* α-cristobalite SiO2(101) with 4.9 single silanols per nm², band of the O-H stretch of hydrogen-bonded OH bonded to Si (the higher in wavenumber of 2 such; one mode per cell) at the reacting site after the step O-SiMe3* + ZrCp(NMe2)3 → O-Zr(C5H5)(NMe2)2* + SiMe3(NMe2) (earlier: SiMe3(NMe2) binds at O-H and loses NMe2 as HNMe2), 1.6 nm² cell: r²SCAN+rVV10 (remark: the product may have lower forms) mean bond length ⟨r⟩ of the stretching bonds 0.977 Å, Cartesian spring constant between the bonded atoms along the internuclear axis 43.3 eV/Å², length of the H···O hydrogen bond 2.04 Å
* diffusion of the pair of substitutional Ru and a vacancy on Cu sites in bulk θ-CuAl2: r²SCAN (remark: not checked against measurements; a path might leave an antisite behind) migration energy barrier 1.88 eV
* Mg interstitial in amorphous SiOCN with an H content of 11%, charge q = 0, average of all cells: r²SCAN+rVV10 on r²SCAN geometries (remark: not checked against measurements; the glass is a bond-switching model; a lower path may be missing) overall barrier to travel 10 Å from the most stable position 2.23 eV
* freestanding (-111)-oriented monoclinic Hf0.5Zr0.5O2 (P21/c) thin film with a thickness of 6 cation layers, Hf and Zr in alternate planes, with 2 H2O taken up on each face, doped with 1 Si for Hf per 44 Å² cell, dopants in the outermost cation layer at the face with the higher vacuum level before doping: r²SCAN on r²SCAN+rVV10 geometries (remark: not checked against measurements; includes a lasting rearrangement of the host) Si solution energy E_sol (α-cristobalite as source, monoclinic HfO2 as by-product) 0.897 eV per Si
* 4H-carborundum, Fe dopant on a Si site, 4H phase, 1×10²⁰ defects/cm³ on Si h sites, +2 charge state, spin moment 2 μ_B each, excluding scattering by free carriers, isotropic average: HSE06 (partly with r²SCAN force constants) + T-matrix and Boltzmann transport (remark: the same calculation in r2SCAN missed its lab check on dopants that give free carriers; the defect's scattering is probably a little low; leaves out scattering by the defect's spin or reorientation; from a small supercell, whose images affect the defect strongly) κ_ph at 300 K for a 20 nm phonon-boundary scattering length 24.7 W/(m K), κ_ph at 300 K for a 100 nm phonon-boundary scattering length 52.5 W/(m K), κ_ph at 300 K for a 1000 nm phonon-boundary scattering length 103 W/(m K)
* thermal atomic layer deposition of Co on Co(0001) using CoH(PF3)4 and 1,3-cyclohexadiene, doses: 10 Pa for 2 s then 100 Pa for 10 s, with 5 s purges, chd: 1,3-cyclohexadiene: a mean-field microkinetic model on r²SCAN+rVV10//rev-vdW-DF2 (worse than guessing on published processes) (remark: this model missed its lab check; self-limited growth, with solid Co2P favoured; not yet steady) net Co atom uptake per ALD cycle at 100 °C 0.20 atoms/nm²
* antipolar orthorhombic Pbca HfO2 with a europium cation fraction of 12.5% and a compensating oxygen-vacancy concentration of 3.12% of O sites, cell and ions relaxed to zero stress, single Hf28Eu4O62 SQS cell: HSE06 on r²SCAN+rVV10 geometries (remark: not checked against measurements; 4f levels left out) ΔE_HOMO relative to the polar Pca2_1 phase, aligned at the anions -0.05 eV, conduction-band offset relative to the polar Pca21 phase (anion-aligned) -0.03 eV
* Rh in place of one Ta atom 3.3 Å below the N-terminated ε-TaN(10-11) surface: rev-vdW-DF2 (remark: this method missed its lab check on pure metals) substitutional energy of Rh at the Ta site (μ_Rh and μ_Ta from the pure solids) 3.11 eV
* a shorted capacitor of wurtzite Al0.75Y0.25N (0001) between Co(0001) electrodes, 8 cation planes thick, ordered alloy with zigzag chains of the rarer cation, hcp Co strained to fit the film, abrupt single-domain model: LDA on r²SCAN+rVV10 geometries (remark: not checked against measurements) out-of-plane electric field in the film (negative when opposite to the polarization) 1.3 MV/cm
* amorphous In-Zn oxide (In:Zn = 2:1), Zn atom (with a share of the trapped electrons; neighbours O at 1.98, 1.98 and 2.18 Å; nearest metal In at 2.58 Å; 1.77 Å from the defect) at an O vacancy (charge 0; the missing O was bonded to 3 In and 1 Zn; nearest metals Zn at 1.8 Å, In at 1.8 Å, In at 2.5 Å, In at 2.7 Å and Zn at 3.8 Å): r²SCAN (remark: not checked against measurements; a learned potential made the glass; with the core hole its sign may differ) initial-state contribution to the Zn 1s binding energy shift from the average over Zn atoms in the defect-free film 0.67 eV, initial-state zinc 1s core-electron binding energy minus that of the same atom without the defect 0.14 eV
* a-InGaZnO4 (low density, 5.24 g/cc), In atom (neighbours O at 2.08, 2.08, 2.17, 2.21, 2.22 and 2.48 Å; nearest metal Ga at 3.02 Å; 3.45 Å from the defect) at an O vacancy holding one H (charge 0; as H on metal; the missing O was bonded to 2 In and 1 Ga; nearest metals Ga at 2.0 Å, In at 2.3 Å, In at 2.9 Å, Ga at 3.0 Å and In at 3.5 Å): r²SCAN (remark: a learned potential made the glass; it may ionize in a larger cell; this form is never the stable one in HSE06) l = 0 component of the spin population in the atom's PAW augmentation sphere 0.007 electrons, α minus β p-electron population in the atom's PAW sphere 0.002 electrons, d spin density integrated over the atom's PAW sphere 0.000 electrons
* boron monoarsenide (space group F-43m), phosphorus on the boron sublattice at the As-core 90° Shockley partial dislocation, Burgers vector 1/6⟨112⟩, line along ⟨110⟩, glide plane (111), core structure: glide set, with the double-period reconstruction, one defect per 13.5 Å of line: HSE06 on r²SCAN geometries (remark: the same calculation in r2SCAN missed its lab check in Si; the core shifts or is rebuilt, so it depends on the defects' spacing; includes the potential of a charged line, which depends on the cell; an electronic state is unsure) dislocation binding energy (positive = attractive), E_F at 46% of the gap above the VBM, charge -2 at the core and +2 in the bulk 2.68 eV
* surface reaction MoO2Cl2* → MoO2Cl* + Cl* on silicon-terminated Mo3Si(110) precovered with 7.4 CH3/nm², lateral cell area: 1.35 nm²: harmonic transition-state theory on r²SCAN+rVV10//rev-vdW-DF2 (remark: the same calculation in rev-vdW-DF2 missed its lab check on clean surfaces' barriers; the surface itself rearranges; the layer rearranges into a higher form than its reference, and a lower one may exist; the layer has a lower arrangement that the search missed; the saddle has no imaginary mode on a rigid slab; may be too fast, as any rise to the separated fragments isn't counted) log10 of the forward rate constant in s⁻¹ at 200 °C 3.8, log10 of the forward rate constant in s⁻¹ at 300 °C 5.4, log10 of the forward rate constant in s⁻¹ at 400 °C 6.5
* extra Ni atom in hydrogenated amorphous silicon carbide (SiC:H) with 42% H, net charge -1, Fermi energy at midgap, cell average over ground-state sites: r²SCAN+rVV10 on r²SCAN geometries (remark: not checked against measurements; the glass is a bond-switching model) dissolution energy relative to bulk Ni 1.45 eV, E_sol (ref. free Ni atom) -3.40 eV
* fivefold-coordinated site on ScF3(100), ligand transfer F* + GaCl3 → Cl* + GaFCl2, which hands Cl to a top Sc atom (originally bonded to 5 F), A = 1.62 nm² per surface cell: HSE06-D3(BJ)//r²SCAN+rVV10 (remark: r2SCAN+rVV10 missed its lab check on barriers; no saddle was found) forward activation barrier starting from the adsorbed reactant 2.47 eV
* wurtzite ZnO (space group P63mc), Ag on Zn's site next to interstitial H, charge +1, spin 1/2, about Cs symmetry, nucleus: O with 3 Zn at 1.94 to 2.01 Å and 1 Ag at 2.02 Å, 2.02 Å from the atom with the most spin, mean of 2 alike: HSE (remark: sensitive to the k-mesh) smallest-magnitude principal value of the ¹⁷O hyperfine tensor 6.39 MHz, intermediate-magnitude principal value of the ¹⁷O hyperfine tensor 6.92 MHz, principal component of A(¹⁷O) with the largest absolute value -67.4 MHz, core-polarization contribution to the ¹⁷O isotropic hyperfine coupling constant 21.0 MHz
* (0001) face of beta-Si3N4 carrying 6.0 NH2 sites and 6.0 NH sites per nm², band of the rock of CH3 bonded to C (mixed with the rock of CH2 bonded to C and N; the lower in wavenumber of 2 such; 2 modes per cell) at the reacting site after the step N-H* + Hf(NEtMe)4 → N-Hf(NEtMe)3* + HNEtMe, A_cell = 1.5 nm²: rev-vdW-DF2 (remark: such values missed their lab check in r2SCAN+rVV10; the product may have lower forms) harmonic vibrational frequency (intensity-weighted average) 771 cm^-1
* the reaction HCN* → CH* + N* on Al-terminated NiAl(100): r²SCAN+rVV10//rev-vdW-DF2 (remark: not checked against measurements) reaction energy with each species adsorbed separately -0.97 eV
* amorphous SiO2 on amorphous InGaZnO4, O vacancy with added H and F (charge +2; 2.9 Å into the amorphous InGaZnO4 from the interface; nearest its centre are Zn at 0.9 Å, F at 1.5 Å and O at 1.7 Å) in a stack: PBEsol on HSE06 geometries (remark: atoms' shifts narrowly missed their lab check; one small model of the interface; includes a wider rearrangement of the stack) initial-state Ga 2p XPS shift produced by the defect at a single atomic site 5.4 Å from its center 0.64 eV
* AlHI2 adsorbed on Al-terminated Ni2Al3(10-11): optB88-vdW//rev-vdW-DF2 (remark: the same calculation in rev-vdW-DF2 missed its lab check on binding energies) Gibbs free energy change on adsorption (harmonic) at 200 °C and 10 Pa -1.45 eV, Gibbs free energy change on adsorption (harmonic) at 300 °C and 10 Pa -1.18 eV, Gibbs free energy change on adsorption (harmonic) at 400 °C and 10 Pa -0.92 eV
* bilayer of GaSe-type GaInSe2 (Se-Ga-In-Se from the bottom) on SnSe2 sliding from AbC AccA to AbC BaaB stacking, site order bottom to top, uppercase = anion, coherently strained layers: r²SCAN+rVV10 (remark: not checked against measurements) lattice constant 3.844 Å, biaxial strain in the SnSe2 layer 0.74 %, biaxial strain of the GaSe-type GaInSe2 (Se-Ga-In-Se from the bottom) layer -0.74 %, magnitude of the electrostatic potential step across a lone GaSe-type GaInSe2 layer on this lattice 0.282 V, change in the electrostatic potential discontinuity, top-side minus bottom-side vacuum -68.6 mV, 2D switchable OOP polarization (half the absolute change in dipole moment per area) 0.304 pC/m
* hydroxyl-covered (0001) face of alpha-Al2O3 with 15.3 bridged OH groups/nm², band of the C-C stretch of CH bonded to two C and Ru (one mode per cell) at the reacting site after the step O-H* + RuCp2 → O-Ru(C5H5)* + CpH, A_cell = 1.4 nm²: rev-vdW-DF2 (remark: such values missed their lab check in r2SCAN+rVV10; the product may have lower forms) vibrational frequency in the harmonic approximation 1087 cm^-1
* amorphous 2:1:2 indium-gallium-zinc oxide, Zn atom (bonded to 4 O; 3.76 Å from the defect) at an O vacancy holding one H (charge +1; as H on metal; the missing O was bonded to 1 In and 3 Zn; nearest metals Zn at 1.9 Å, Zn at 2.3 Å, Zn at 2.5 Å, In at 2.8 Å and Zn at 3.8 Å): HSE06 on r²SCAN geometries (remark: such values missed their lab check; a learned potential made the glass; the sign means little, as η is near 1) electric quadrupole interaction constant C_Q(⁶⁷Zn) 21.8 MHz
* amorphous In-Ga oxide (In:Ga = 3:1), O atom (bonded to 2 In and 1 Ga; 2.23 Å from the defect) at an O vacancy (charge +2; the missing O was bonded to 3 In and 1 Ga; nearest metals Ga at 2.0 Å, In at 2.3 Å, In at 2.7 Å, In at 2.8 Å and In at 3.1 Å): HSE06 on r²SCAN geometries (remark: such values missed their lab check; a learned potential made the glass) C_Q (e²qQ/h) of ¹⁷O -4.31 MHz